First-principles data

atomic H adsorbed on Al-terminated γ-TiAl(110) precovered with 7.3 I per nm², 1.37 nm² cell / optB88-vdW//rev-vdW-DF2 (remark: the same calculation in rev-vdW-DF2 missed its lab check on clean surfaces; the surface itself rearranges; the layer rearranges into a lower form than its reference; an adsorbed state may be short-lived; the search may have missed a lower arrangement of the layer; may include a further rebuilding of the surface) / formation energy w.r.t. H2 gas -0.90 eV / ΔΔE_ads vs. clean surface (positive = weaker binding) -0.35 eV
hydroxylated α-Al2O3(1-102) surface with 4.1 terminal and 4.1 bridging OH groups per nm², C atom (bonded to H, N and C; one of 2 alike) of intact adsorbed pyridine, coverage = 0.82/nm2 / HSE06 ΔSCF on r²SCAN+rVV10 geometries (remark: not checked against measurements) / C 1s XPS binding-energy shift relative to C bonded to H, N and C in gaseous C5H5N -0.58 eV
supported Co cluster of 4 atoms on α-SiO2(101) (cristobalite) with 4.9 single SiOH/nm², lowest-lying isomer found, unreacted with the support / rev-vdW-DF2 (remark: the same calculation in r2SCAN+rVV10 missed its lab check; may include a change of the surface itself; rests on an intact structure that is metastable against reacting with the surface) / reaction energy for cluster(N) → cluster(N−1) + isolated adatom, all adsorbed 2.83 eV
amorphous In-Ga mixed oxide with a molar In-to-Ga ratio of 1:2, O atom (bonded to 3 In and 1 Ga; 3.76 Å from the defect) at an O vacancy (charge +2; the missing O was bonded to 1 In and 2 Ga; nearest metals In at 2.1 Å, Ga at 2.2 Å, Ga at 2.4 Å, Ga at 3.0 Å and Ga at 3.7 Å) / DFT-r2SCAN (remark: such values missed their lab check; a learned potential made the glass; includes a lasting rearrangement of the glass) / C_Q (e²qQ/h) of ¹⁷O 2.11 MHz / asymmetry parameter of the nuclear quadrupole interaction 0.58